Simulation summary

According to PBEsol on r2SCAN+rVV10 geometries, a slab model of the tetragonal ZrO2 (101) surface (P42/nmc, free-standing, 6 cation layers) (indices referred to a 3.6 × 3.6 × 5.2 Å cell, clean surfaces, 2 Al substituting for Zr and 1 O vacancy per 45 Å² surface cell, dopants in the second cation layer from the surface) (remark: the same calculation in r2SCAN+rVV10 missed its lab check; the doped film is only metastable with the dopants in the middle) has a ΔE_seg vs. mid-slab site (< 0 if segregation is favored) of -0.504 eV per Al.
At the r2SCAN+rVV10 level, a free-standing (001) film of 6 cation layers cut from polar orthorhombic (Pca21) HfO2 (polar axis c, 1×2 cell, with 2 × (OH⁻ added on the positive face and H⁺ added on the negative face), doped with 1 Al for Hf and 1 interstitial H per 52 Å² cell, dopants in the outermost cation layer at the polarization's negative face) (remark: this method missed its lab check) shows a ΔE_seg vs. mid-slab site (< 0 if segregation is favored) of -1.627 eV per Al.